hexagonal Hf$_{4}$ZnInN$_{2}$ (P-6m2), nickel substitutional on zinc, substituted fraction x = 1/4; GGA-PBEsol; density of states within about 0.4 eV of the Fermi energy: 0.377 states/eV per atom